r2SCAN+rVV10 predicts that a C atom (bonded to 2 F, and to 2 Cu of the surface) of intact adsorbed CF2 on Cu(111) (clean surface) (coverage 1.14 per nm²) has an internuclear distance of the carbon-fluorine bond of 1.34 Å, a C–Cu(surf) bond length of 1.99 Å and a height relative to the topmost heavy atom of the surface before adsorption of 1.6 Å.
r2SCAN predicts that an O atom (bonded to 4 Zn; 2.75 Å from the defect) at interstitial H (charge -1; as a hydroxyl; nearest metals Zn at 2.3 Å, Zn at 2.4 Å, Zn at 2.6 Å, Ga at 2.6 Å and Zn at 2.6 Å) in amorphous GaZnO_x (Ga/Zn = 1/5) (remark: such values missed their lab check; a learned potential made the glass; metals trap two of the electrons, and in HSE06 such forms are almost never as stable as charge +1; includes a lasting rearrangement of the glass) has a ¹⁷O NMR quadrupolar coupling parameter C_Q of -1.62 MHz and an EFG asymmetry parameter η of 0.54.
DD-r2SCAN predicts that the point defect $\mathrm{N_{O}}$ in cubic Y$_{2}$O$_{3}$ [Ia$\bar{3}$, cubic] (net spin 1 μB at charge +4 and 2 μB at charge +3, in a metastable form at charge +3) (remark: it has rearranged away from the named sites; one charge is never the lowest (negative U); from an extrapolated curve; such barriers missed their lab check, and real ones can be far lower) has a classical e⁻ capture barrier (CCD curve crossing, q$_{initial}$ = +4) of 1.18 eV.
ωB97M-V/SMD//B3LYP-D4 predicts that the third intermediate in the aqueous cleavage of the Si-N bond of SiF2-NH in the ring SiF2NH(SiH2NH) (a cluster model of silicon nitride) by HF2⁻ (3 further explicit waters, etchant at 1 mol/L, associative path; at this point: adduct) has a WBI(Si–N_leaving) of 0.40, an IAO net charge q(Si) of the central atom of 1.96 e and a partial charge on the leaving nitrogen from intrinsic atomic orbital analysis of -0.98 e.
ωB97M-V/SMD//B3LYP-D4 gives the cleavage of the Hf-O bond in HfF$_{3}$-OSi(OH)$_{3}$ (a model cluster for Hf silicate) by aqueous H$_{3}$PO$_{4}$ (3 further explicit waters, etchant at 1 mol/L, a path on which the metal first binds the new group) (remark: this method missed its lab check; the metal has fewer neighbors than in many solids, so may react far more easily than its film; the metal may hold too few waters; ωB97M-V's barriers on metals are below measured ones; forms with a further bridge, which can be much lower, were left out) a gas-phase electronic energy component of the Gibbs free energy of activation at 25 °C of 4.7 kJ/mol, a vibrational zero-point term in the activation Gibbs energy at T = 25 °C of 7.1 kJ/mol, a thermal correction to ΔH‡ at 25 °C (ZPE not included) of -3.2 kJ/mol and an entropic component of the activation free energy (−TΔS, 25 °C) of 8.0 kJ/mol.
HSE06 on r2SCAN geometries gives cerium-doped R3m InGaZnO$_{4}$ with a dopant concentration of 1.4×10²¹ cm⁻³ (11.1% of the zinc sites) (crystal with Ga and Zn in separate layers, periodic array of neutral dopants, at the undoped r2SCAN lattice, no spin-orbit coupling) (remark: not checked against measurements) a doping-induced energy shift of the lowest VBM sublevel, majority spin of -0.621 eV, a spectral weight carried by the lowest level split from the top of the valence band, for majority spin of 9 %, a change in energy with doping of the next-to-lowest level split from the top of the valence band, for majority spin of -0.174 eV and a share of the valence-band-edge spectral weight in its second-lowest split component (majority spin) of 72 %.
transition-state theory with Eckart tunneling on r2SCAN-D4//ωB97X-D3(BJ) predicts that the protonolysis channel of the gas-phase IrCl3 + (CH3)3CNH2 reaction leading to Ir((CH3)3CNH)Cl2 + HCl (remark: the same calculation in ωB97M-V missed its lab check on rates; needs a change of spin, so may be far slower; overstated, as the saddle lies below the reactants; the pair may be trapped as a complex; strong spin-orbit coupling is left out) has a log10(k$_{∞}$/cm³ molecule⁻¹ s⁻¹) at 100 °C on the triplet surface of -12.6, a log10(k$_{∞}$/cm³ molecule⁻¹ s⁻¹) at 200 °C on the triplet surface of -13.1, a log10(k$_{∞}$/cm³ molecule⁻¹ s⁻¹) at 300 °C on the triplet surface of -13.4 and a log10(k$_{∞}$/cm³ molecule⁻¹ s⁻¹) at 400 °C on the triplet surface of -13.6.
optB88-vdW//rev-vdW-DF2 gives the elementary step AlCl3* → AlCl2* + Cl* on RhAl(110) (Al/Rh termination, PF3 precoverage 3.0 nm⁻²) (1.01 nm² cell) (remark: the same calculation in rev-vdW-DF2 missed its lab check on clean surfaces' barriers; the layer rearranges into a higher form than its reference, and a lower one may exist; no saddle was found on the path) an E$_{max}$(proposed path) − E(adsorbed reactant) of 0.26 eV, an E$_{a}$,app along the proposed path (gas-phase reactant as reference) of -1.68 eV and a difference in the proposed energy profile's maximum, precovered minus clean surface, with the gas phase as energy zero of 0.24 eV.
PBEsol gives the (10-16)[1-210] symmetric tilt grain boundary in hcp Zr (remark: the same calculation in r2SCAN missed its lab check) a γ$_{GB}$ of 0.658 J/m^2.
B3LYP-D4/C-PCM gives the first transition state in the wet etching of SiGe by F⁻(aq), modeled as Si-Ge bond breaking in the Si(GeH$_{3}$)(OH)$_{2}$-GeH$_{3}$ cluster (4 further explicit waters, etchant at 1 mol/L, associative path; at this point: Si-F forms) a Si-Ge bond distance (bond to the leaving group) of 2.433 Å, an imaginary-mode frequency ν$_{i}$ (magnitude) of 134 cm-1, an incipient Si–F bond length of 2.164 Å and a ∠(incoming group···central atom–leaving group) of 176 degrees.
RPBE on rescaled r2SCAN geometries predicts that an unsupported 3.01-nm-thick nanosheet with (11$\bar{2}$0) faces, made of Os [P6$_{3}$/mmc, hexagonal] (22 atomic layers) (remark: not checked against measurements) has an energy per atom relative to the bulk crystal at 0 K of 0.228 eV/atom and an effective surface energy γ$_{eff}$ at 0 K (excess energy per nominal area) of 3.86 J/m^2.
rev-vdW-DF2 predicts that Al(CH3CH(CH2)CH3)2(hfac) adsorbed on Al/Cu-terminated θ-CuAl2(101) (hfac: hexafluoroacetylacetonate) (remark: the surface itself rearranges) has a shortest O–Al bond length between adsorbate and surface of 1.86 Å, a shortest C–Cu bond length between adsorbate and surface of 2.09 Å, a d(Al–C) in the adsorbate of 1.98 Å, a longest intra-adsorbate C-C bond length of 1.55 Å, a max. Al-O bond length (adsorbate) of 1.97 Å and a max. O-C bond length (adsorbate) of 1.47 Å.
r2SCAN ΔSCF on r2SCAN+rVV10 geometries predicts that a surface Sn atom (bonded to 5 O, and to O of the adsorbate; 1.5 Å below the adsorbate-free surface's top heavy atom; one of 2 alike) beside reacted HCOOH (split into CHO2 (on Sn) and H (on O)) on pristine (110) facet of rutile-type SnO$_{2}$ (coverage 0.78 per nm²) (remark: its lab check passed, but had no case like this; other products may be lower) has a Sn 3d5/2 relative binding energy (substrate line set to zero) of 0.37 eV, a ΔBE_initial(Sn 3d5/2) vs. substrate peak of 0.20 eV and a final-state contribution to the Sn 3d5/2 core-level shift relative to the substrate peak of 0.17 eV.
r2SCAN on HSE06 geometries gives the ($\mathrm{Sc_{Hf}}$–$\mathrm{Sn_{Hf}}$) defect complex in monoclinic HfO$_{2}$ [P2$_{1}$/c, monoclinic] (charge 0, spin 1/2, about C1 symmetry, nucleus: Hf with 7 O at 2.04 to 2.23 Å, 2.23 Å from the atom with the most spin) a Voronoi spin population of the atom of -0.012 electrons.
transition-state theory with Eckart tunneling on PW6B95-D3(BJ)//ωB97X-D3(BJ) gives the gas-phase protolysis WH2Cp2 + H2O2 → WH(OOH)Cp2 + H2 (remark: the same calculation in ωB97M-V missed its lab check on rates) a log10 rate constant (cm3 molecule-1 s-1, 100 °C, high-P limit) of -40.7, a log10 rate constant (cm3 molecule-1 s-1, 200 °C, high-P limit) of -35.0, a log10 rate constant (cm3 molecule-1 s-1, 300 °C, high-P limit) of -31.2 and a log10 rate constant (cm3 molecule-1 s-1, 400 °C, high-P limit) of -28.5.
r2SCAN gives an O atom (bonded to 4 Zn; 3.53 Å from the defect) at an O vacancy (charge 0; the missing O was bonded to 1 Ga and 2 Zn; nearest metals Zn at 1.3 Å, Ga at 1.6 Å, Zn at 2.2 Å, Zn at 3.4 Å and Ga at 3.4 Å) in amorphous GaZnO_x (Ga/Zn = 1/2) (remark: such values missed their lab check; a learned potential made the glass) a ¹⁷O NMR quadrupolar coupling parameter C_Q of 1.25 MHz and an EFG asymmetry parameter η of 0.67.